DFT results

When the reaction H(g) + Cl* → HCl(g) (abstraction by a radical) at a surface Si atom on Cl-terminated Si(001)-(2×1) under −3.0% in-plane strain (2.22 nm² cell) is calculated with transition-state theory on HSE06-D3(BJ)//r²SCAN+rVV10 with a ωB97M-V cluster correction (remark: r2SCAN+rVV10 missed its lab check on barriers), the log10 of the rate of crossing the barrier in s⁻¹ (from the gas at 1 Torr, per free site, 400 °C) is 1.9, the log10 of the rate of crossing the barrier in s⁻¹ (from the gas at 1 Torr, per free site, 600 °C) is 2.8, the log10 of the rate of crossing the barrier in s⁻¹ (from the gas at 1 Torr, per free site, 800 °C) is 3.5 and the log10 of the rate of crossing the barrier in s⁻¹ (from the gas at 1 Torr, per free site, 1000 °C) is 3.9.

We ran transition-state theory on r²SCAN+rVV10 on the etch step (*NH)2(*O)SiF + HCl(g) → (*NH)2SiClF + *OH (HCl breaking the Si-O back bond; NH in place of two of the site's O neighbours) on SiO2(101) surface in the α-cristobalite phase with a silanol number of 4.9 OH/nm² (single silanols) (1.63 nm² cell) (remark: this method missed its lab check on barriers) and found that its log10 of the rate of crossing the barrier in s⁻¹ (from the gas at 1 Torr, per free site, 25 °C) is -24.3, its log10 of the rate of crossing the barrier in s⁻¹ (from the gas at 1 Torr, per free site, 250 °C) is -13.0, its log10 of the rate of crossing the barrier in s⁻¹ (from the gas at 1 Torr, per free site, 600 °C) is -6.8, its log10 of the rate constant of crossing the barrier in s⁻¹ (from the adsorbed state, 25 °C) is -22.3, its log10 of the rate constant of crossing the barrier in s⁻¹ (from the adsorbed state, 250 °C) is -7.7 and its log10 of the rate constant of crossing the barrier in s⁻¹ (from the adsorbed state, 600 °C) is 0.1.

We ran transition-state theory on HSE06-D3(BJ)//r²SCAN+rVV10 on the reaction AsH3(g) → AsH2* + H* (dissociative adsorption) at two bonded surface atoms (bare Ge and bare Ge) on H-covered Si(110) surface, apart from the reacting sites (1.25 nm² cell) (remark: r2SCAN+rVV10 missed its lab check on barriers) and found that its log10 of the rate of crossing the barrier in s⁻¹ (from the gas at 1 Torr, per free site, 400 °C) is 3.3, its log10 of the rate of crossing the barrier in s⁻¹ (from the gas at 1 Torr, per free site, 600 °C) is 3.1, its log10 of the rate of crossing the barrier in s⁻¹ (from the gas at 1 Torr, per free site, 800 °C) is 3.1, its log10 of the rate of crossing the barrier in s⁻¹ (from the gas at 1 Torr, per free site, 1000 °C) is 3.1, its log10 of the rate constant of crossing the barrier in s⁻¹ (from the adsorbed state, 400 °C) is 7.9 and its log10 of the rate constant of crossing the barrier in s⁻¹ (from the adsorbed state, 600 °C) is 9.0.